DFT results

Calculations on Ag2 B1 In1 S4 [I-4] with DFT (r2SCAN) yield a formation energy of -0.45 eV/atom.
Calculations on BeAlSiO3N [Pca21] with DFT (r2SCAN) yield a formation energy of -2.56 eV/atom.
Calculations on Hf1 O3 Pb1 [R-3] with hybrid DFT (HSE06) yield a formation energy of -2.57 eV/atom.
Calculations on Cl1 Cu3 K2 O2 [R-3m] with r²SCAN+rVV10 yield a formation energy of -1.12 eV/atom.
With DFT (r2SCAN), we obtain for Al1 Si1 [P-1] a formation energy of 0.14 eV/atom.
With DFT (r2SCAN), we obtain for Ba1 K1 O6 Ta1 Ti1 [R3m] a formation energy of -3.16 eV/atom.
Calculations on CrB-type NbB with DFT (r2SCAN) yield a formation energy of -0.85 eV/atom.
Calculations on Cd1 Pb6 Te7 [R-3] with r²SCAN+rVV10 yield a formation energy of -0.47 eV/atom.